CH3CHCH* → CH2CHCH* + H* on the Ni/Si-terminated NiSi(010) surface (lattice parameters b < a < c) by harmonic transition-state theory on r2SCAN+rVV10//rev-vdW-DF2 (remark: the same calculation in rev-vdW-DF2 missed its lab check on barriers) -> log10 of the forward rate constant in s⁻¹ (200 °C) 4.2, log10 of the forward rate constant in s⁻¹ (300 °C) 5.7, log10 of the forward rate constant in s⁻¹ (400 °C) 6.7, log10 of the backward rate constant in s⁻¹ (300 °C, per site at unit coverages) 3.2
gallium zinc oxide (amorphous, 5 Ga per 1 Zn), O atom (bonded to 3 Ga; 2.91 Å from the defect) at interstitial H (charge -1; as H on metal; nearest metals Ga at 1.5 Å, Ga at 2.5 Å, Ga at 2.8 Å, Ga at 2.9 Å and Ga at 2.9 Å) by LAK on r2SCAN geometries (remark: such values missed their lab check; a learned potential made the glass; usually not the lowest form at this charge; includes a lasting rearrangement of the glass) -> quadrupole coupling C_Q of ¹⁷O 5.00 MHz
hydroxylated α-Al2O3(1-102), with 4.1 terminal OH and 4.1 bridging OH per nm², after replacing 8.2 OH per nm² by Br, removal of one surface atom as AlBr3(g), 1.22 nm² surface cell by r2SCAN+rVV10 (remark: not checked against measurements; a rebuilt layer, which a real surface needn't reach; an upper bound; the starting surface has a lower form) -> removal energy (at the easiest site found, with any ligands taken from the surface) 3.29 eV
AlP (F-43m) with Se on 6.25% of the P sites (1.5×10²¹ cm⁻³), periodic array of neutral dopants, at the undoped r2SCAN lattice, no spin-orbit coupling by LAK on r2SCAN geometries (remark: not checked against measurements) -> shift of the valence band edge on doping (aligned at the host's cores) -0.114 eV, spectral weight kept by the valence band edge 98 %, share of the valence band edge on Se 2.7 %, shift of the conduction band edge on doping (aligned at the host's cores) -0.071 eV, spectral weight kept by the conduction band edge 99 %, share of the conduction band edge on Se 3.2 %
Co(iPr-amd)2 adsorbed on Si-terminated CoSi2(111) precovered with 2.0 N(CH3)2 per nm², 1.49 nm² cell, iPr-amd: N,N'-diisopropylacetamidinate by optB88-vdW//rev-vdW-DF2 (remark: the same calculation in rev-vdW-DF2 missed its lab check on clean surfaces; it binds differently on the clean surface) -> change in adsorption energy from the clean surface (positive if weaker) 1.07 eV
monoclinic zirconia, Ca_Zr, charge -1, spin 1/2, about C1 symmetry, nucleus: O with 2 Zr at 2.12 to 2.22 Å and 1 Ca at 2.28 Å, with the most spin by hybrid DFT (HSE06) (remark: this charge is never the stable one) -> principal ¹⁷O hyperfine value (smallest in size) 84.2 MHz, principal ¹⁷O hyperfine value (middle in size) 85.3 MHz, principal ¹⁷O hyperfine value (largest in size) -291 MHz, core-polarization part of the isotropic ¹⁷O hyperfine coupling 106 MHz
clean wurtzite ZnO(10-10) surface, etch step *ZnF + HF(g) → *ZnF-F + H (on 1 O), where F is shared with Zn (HF splitting its H-F bond; once the site has reacted with 1 HF), 1.34 nm² surface cell by r2SCAN+rVV10 -> length of the new Zn-F bond in the product 2.05 Å
atomic H adsorbed on Si-terminated Mo3Si(110) precovered with 5.9 I per nm², 1.35 nm² cell by RPBE//rev-vdW-DF2 (remark: the same calculation in rev-vdW-DF2 missed its lab check on clean surfaces) -> formation energy (against H2(g)) 0.12 eV, change in adsorption energy from the clean surface (positive if weaker) 0.06 eV
the reactant complex of the gas-phase abstraction Ru(CH2CHCH2)2(cod) + CH3 → Ru(cyclo[CH2CH2CHCHCH2CHCHCH])(CH2CHCH2)2 + CH4, doublet; cod: 1,5-cyclooctadiene by r2SCAN-D4//ωB97X-D3(BJ) (remark: not checked against measurements) -> enthalpy at 298 K relative to the separated reactants -3.0 kJ/mol
NH2/NH-terminated amorphous Si3N4 (4.3 NH2/nm², 4.3 NH/nm²), band of the antisymmetric N-H stretch of weakly hydrogen-bonded NH2 bonded to Hf and Si (one mode per cell) at the reacting site after the step N-H* + HfCl4 → N-HfCl3* + HCl, cell area 1.2 nm² by rev-vdW-DF2 (remark: one small patch, and a learned potential made the glass; the product may have lower forms) -> mean length of the stretching bonds 1.026 Å
gas-phase dissociative electron attachment e⁻ + Pd(OH)(hfac) → Pd(OH) + hfac⁻, hfac: hexafluoroacetylacetonato by PBE0-D3(BJ)//ωB97X-D3(BJ) (remark: not checked against measurements) -> thermochemical threshold energy at 0 K -0.97 eV
Si–O bond cleavage in the low-k organosilicate cluster model Si(CH3)2(OH)–OSiH3 by F⁻ with NH4⁺ in aqueous solution, microsolvated by 3 additional H2O, c(preassociated etchant) = 1 mol/L, associative path by r2SCAN-D4/SMD//B3LYP-D4 (remark: this method missed its lab check; the change with temperature is unreliable) -> log10 of the Eyring rate per bond in s⁻¹ (80 °C, 1 mol/L of preassociated etchant) 0.6
zinc blende ZnO with Se on 8.33% of the anion sites, unstrained Zn48O44Se4 supercell by r2SCAN+rVV10 -> volume per cation site 24.68 Å³
molybdenum disilicide in I4/mmm, #139, Pd_Mo by DFT (r2SCAN) -> Bader charge of Pd -0.63 e, magnetic moment of Pd 0 μB, relaxation volume 2.2 Å³, shortest Pd-Si distance 2.64 Å, shortest Pd-Mo distance 3.22 Å
gaseous CoCp(PH3), name: (cyclopentadienyl)(phosphine)cobalt by G0W0@ωB97X-D3(BJ)//ωB97X-D3(BJ) (remark: not checked against measurements) -> binding energy of occupied level 1 (counted from the highest, with levels of like energy grouped) 6.6 eV, binding energy of occupied level 2 (counted from the highest, with levels of like energy grouped) 6.9 eV, binding energy of occupied level 3 (counted from the highest, with levels of like energy grouped) 7.0 eV, binding energy of occupied level 4 (counted from the highest, with levels of like energy grouped) 7.2 eV, binding energy of occupied level 5 (counted from the highest, with levels of like energy grouped) 7.4 eV, binding energy of occupied level 6 (counted from the highest, with levels of like energy grouped) 8.2 eV
perovskite BaTiO3 with 1 Sc and 1 Nb both substituting for Ti per 8 formula units, most stable configuration found, fully relaxed, monoclinic Cm, pseudocubic a ≤ b ≤ c by DFT (PBEsol) (remark: not checked against measurements) -> lattice constant a 4.005 Å, lattice constant b 4.005 Å, lattice constant c 4.052 Å, volume per formula unit 65.01 Å³, mean bond angle at the anions that join octahedra 173.5 degrees, largest deviation of a cell angle from 90° 0.1 degrees